Computed values

When an In atom (neighbours O at 2.13, 2.17, 2.17, 2.21 and 2.35 Å; nearest metal Zn at 3.06 Å; 2.86 Å from the defect) at interstitial H (charge +1; as a hydroxyl; nearest metals In at 2.6 Å, In at 2.6 Å, In at 2.7 Å, Ga at 2.8 Å and Ga at 2.8 Å) in amorphous InGaZnO4 of low density (5.53 g/cm³) is calculated with HSE06 on r2SCAN geometries (remark: such values missed their lab check, which had only other elements; a learned potential made the glass; includes a lasting rearrangement of the glass), the ¹¹⁵In nuclear quadrupole coupling constant (C_Q) is 288 MHz and the asymmetry η_Q of the quadrupole coupling tensor is 0.50.